We ran r2SCAN on Bi(IO₃)₃ in P2₁/c and found that its energy separation between the two highest valence bands is 0.00 eV.
When Ag₉Ge₂O₈I in C2/m is calculated with r2SCAN, the elastic constant C44 is 13.9 GPa, the elastic constant C55 is 10.3 GPa, the elastic constant C66 is 10.5 GPa, the elastic constant C15 is -0.6 GPa, the elastic constant C25 is 1.1 GPa and the elastic constant C35 is -1.8 GPa.